Computed values

[AM05] Sr2TiSnO6 (Fm-3m, No. 225) (remark: doubtful: the cell and its end members may not have kept one structure): excess enthalpy over a mechanical mixture of Pm-3m SrTiO3 and Pm-3m SrSnO3 = -6.296 meV atom⁻¹